DFT results

LAK predicts that ruthenocene (C₁₀H₁₀Ru) ([100]–[001] shear strain: +4.5%) has an electron effective mass of 1.21 m_e.
rVV10 gives C10H8I2N2Pt (C2/c) (at 6 GPa) (remark: doubtful) an electron effective mass of 2.62 m_e.
rVV10 gives C₄H₅N₃O₂ (P1, triclinic) (under 4 GPa) (remark: doubtful) an electron effective mass of 2.43 m_e.
PBEsol gives Li₂Ge₂S₃ (C2/m, monoclinic) an electron effective mass of 0.37 m_e.
vdW-DF2 gives magnesium vanadium oxide (MgVO₃) (Cmcm, orthorhombic) (remark: doubtful) an electron effective mass of 2.18 m_e.
HSE12 predicts that C₆H₉N₃S₂ (P2₁, monoclinic) (under biaxial strain of +2.4% in the (001) plane) has an electron effective mass of 2.53 m_e.
r²SCAN+D3(BJ) gives ScPS₄ (P1̄, triclinic) (under biaxial strain of -0.75% in the (001) plane) an electron effective mass of 0.99 m_e.
HSE06 predicts that magnesium zinc cadmium oxide (Mg₄ZnCdO₆) (C2, monoclinic) has an electron effective mass of 0.30 m_e.
GLLB-SC predicts that magnesium cadmium sulfide (MgCdS₂) (P3m1, trigonal) (under biaxial strain of -1% in the (101̄0) plane) has an electron effective mass of 0.24 m_e.
r²SCAN+rVV10 gives barium aluminum indium oxide (BaAl₂In₂O₇) (P6₃/m, hexagonal) (under 4.5 GPa) an electron effective mass of 0.38 m_e.
r2SCAN gives Sr2YTaO6 (P21/c) (at 8 GPa) an electron effective mass of 0.77 m_e.
rVV10 gives C₆H₁₀F₆N₂Si (P2/c, monoclinic) (under 4 GPa) an electron effective mass of 1.82 m_e.
r²SCAN+D3(BJ) gives CaSbS₃ (R3̄, rhombohedral) an electron effective mass of 0.83 m_e.
HSE06+D3 predicts that CO2-III (Cmce) has an electron effective mass of 0.71 m_e.
HSE06 predicts that HgZn3S4 (P3m1) has an electron effective mass of 0.18 m_e.
HSE06 predicts that Hg2Zn5S7 (I-4m2) (-3% biaxial strain in the (001) plane, other dimensions held) has an electron effective mass of 0.22 m_e.